DFT results

Q: What does PBEsol on r²SCAN geometries give for Ti substituted at the Ta position in non-crystalline Ta40W35Si25 (site-averaged) (remark: not checked against measurements; a learned potential made the glass; only 2 sites gave a value; sites were chosen for an easy hop of the host's atom)?
A: The attractive interaction energy with a neighbouring Ta vacancy (negative if repulsive) is 0.03 eV, the migration energy for exchange with a neighbouring Ta vacancy is 0.65 eV and the vacancy-assisted diffusion activation energy measured from the Ta self-diffusion value (difference of migration barriers, less the binding to the vacancy) is -0.25 eV.

Q: What does PBEsol on r²SCAN geometries give for Hf substituted at the Ta position in non-crystalline Ta50N32O18 (site-averaged) (remark: not checked against measurements; a learned potential made the glass; sites were chosen for an easy hop of the host's atom)?
A: The attractive interaction energy with a neighbouring Ta vacancy (negative if repulsive) is 0.20 eV, the migration energy for exchange with a neighbouring Ta vacancy is 0.93 eV and the vacancy-assisted diffusion activation energy measured from the Ta self-diffusion value (difference of migration barriers, less the binding to the vacancy) is -0.81 eV.